DFT results

the reaction CH2C(O)CHCO* → CHC(O)CHCO* + H* on Ru(10-11)
functional: harmonic transition-state theory on RPBE//rev-vdW-DF2
log10 of the forward rate constant in s⁻¹ (200 °C): 5.7
log10 of the forward rate constant in s⁻¹ (300 °C): 7.1
log10 of the forward rate constant in s⁻¹ (400 °C): 8.0
log10 of the backward rate constant in s⁻¹ (300 °C, per site at unit coverages): 7.0

dissociation step *Zn(C<sub>2</sub>H<sub>5</sub>)F → *ZnF + *C<sub>2</sub>H<sub>5</sub> on the (110) facet of Mo
functional: harmonic transition-state theory on rev-vdW-DF2
remark: this method missed its lab check on barriers
log10 of the forward rate constant in s⁻¹ (200 °C): 12.1
log10 of the forward rate constant in s⁻¹ (300 °C): 12.2
log10 of the forward rate constant in s⁻¹ (400 °C): 12.3
log10 of the backward rate constant in s⁻¹ (300 °C, per site at unit coverages): 4.4
log10 of the reaction probability per collision from the gas (300 °C): 0.0